Computed values

| formula | symmetry | case | functional | remark | result |
|---|---|---|---|---|---|
| Y5CN4 | No. 87 | - | PET-OMAD-S (machine-learned potential) | - | polycrystalline shear modulus in the Voigt-Reuss-Hill approximation 104.8 GPa; Young's modulus (Voigt–Reuss–Hill average) 255.6 GPa; c11 294.4 GPa; c12 77.64 GPa; c13 79.06 GPa; c33 306.1 GPa |
| Hf4PbC2Se | No. 187 | - | PET-OMat-S (machine-learned potential) | - | formation energy per atom -0.92 eV atom⁻¹ |
| Sn5Ge10Pb | No. 156 | - | hybrid DFT (HSE06) | - | DOS near EF (about ±0.4 eV) 0.062 states/eV per atom |
| TaNb9 | No. 123 | under biaxial strain of +2% in the (001) plane | DFT (PBEsol) | doubtful | strain energy 8.852 meV/atom |
| K5AgO2Po | No. 123 | - | WC | - | compression modulus 26 GPa |
| Fe2SnSi | P4/mmm | - | DFT (PBEsol) | - | volume 12.5 Å3/atom |
| Mg3Pt2Ga4 | No. 12 | - | DFT (r2SCAN) | - | volume 16.7 Å3/atom |
| CaWMnP2 | No. 119 | under uniaxial strain of +1% in the [100] direction | DFT (PBEsol) | - | volume 16.2 Å3/atom |
| Cs2AuBi | No. 63 | under biaxial strain of -1.5% in the (100) plane | M11 | - | theoretical minimum direct band gap 5.153 eV |
| UIrGe2 | No. 71 | - | DFT (r2SCAN) | doubtful | formation energy per atom -0.63 eV atom⁻¹ |
| Nb3MoC4 | No. 139 | - | r2SCAN+SOC | - | DOS near EF (about ±0.2 eV) 0.418 states/eV per atom |
| FeIr2Co | No. 59 | - | WC | - | net spin moment 0.55 Bohr magnetons per atom |
| Sc4AsTeSe3 | No. 2 | ordered, space group P-1, 39% unlike pairs | hybrid DFT (HSE06) | - | theoretical band-gap energy 0.00 eV |
| NaInGeS4 | No. 82 | - | WC | - | electron effective mass m* 0.39 m_0 |
| Hf4FeCu3 | P4/mmm | - | SevenNet-0 (machine-learned potential) | - | c44 32.73 GPa; Poisson's ratio (Voigt–Reuss–Hill average) 0.407; longitudinal sound speed in the polycrystalline material 3.643 km s⁻¹; S-wave velocity of the polycrystalline material 1.442 km s⁻¹; elastic Debye temperature θD 191.0 K |
| Na2TeCl4Br2 | I4/mmm | - | vdW-DF-cx | - | volume 29.3 Å3/atom |